Computed values

compound; symmetry; method; electron band mass [m₀]
CuO₃Ta; Pnma; DFT (r2SCAN); 0.65
Ca3Ga2P4; C2/c; DFT (r2SCAN); 0.69
Sr3HoRhO6; R-3c; DFT (r2SCAN); 5.40
Cs2GdErTe4; P-3m1; r²SCAN+rVV10; 0.56
Sr3AlO4F; I4/mcm; DFT (r2SCAN); 0.43
Cs₄P₂PdSe₈; P2₁/c; r²SCAN+rVV10; 4.50
GaGeS₃; C2/m; r²SCAN+rVV10; 0.43
BiIn₂Te₄; P4/nnc; r²SCAN+rVV10; 0.36
MnO(SO4); Pnma; r²SCAN+U; 1.40
F₆Fr₂NaSb; Fm3̄m; DFT (r2SCAN); 3.70
BaTe₄Tm₂; Pnma; r²SCAN+rVV10; 0.40
AsK₂Li₄Sb; Pmm2; DFT (r2SCAN); 0.30
BaO₆PtSe; P312; DFT (r2SCAN); 1.30
CaMnAs2O7; P21/c; r²SCAN+U; 0.48
CuNaO₂Rb₄Se; P4/mmm; r²SCAN+rVV10; 0.54
CdIn₄O₈Zn; R3m; DFT (r2SCAN); 0.20
Cs₂F₇KMg₂; I4/mmm; DFT (r2SCAN); 0.95
Cl₆IMoSe₆; P1̄; r²SCAN+U+rVV10; 4.60
Bi₂F₈Pb; C2/m; DFT (r2SCAN); 1.40
CoNaO₆SmW; P2₁; r²SCAN+U; 8.40
CsLaSe₃Zn; Cmcm; r²SCAN+rVV10; 0.41
C₈H₁₁NO₃S₂; P1̄; r²SCAN+rVV10; 4.40
K3MgMn2Cl9; P-3m1; r²SCAN+U+rVV10; 4.30
Cl₈CrLi₆; I4/mmm; r²SCAN+U; 3.30
CoCsF₆In; Imma; r²SCAN+U; 0.61
BaNdAgTe2Se; Cmcm; r²SCAN+rVV10; 0.53
Ca₂EuO₆Sb; Pc; DFT (r2SCAN); 47.00
Ba₃Cr₂O₉Ta; Ama2; r²SCAN+U; 3.60
Mg₄O₉V₂; P3̄c1; DFT (r2SCAN); 5.40
Ba₂CaI₂S₂; I4/mmm; r²SCAN+rVV10; 0.70
NaZrVO5; C2/c; DFT (r2SCAN); 1.50
CaCl₄F₄Sr₃; P4mm; DFT (r2SCAN); 0.59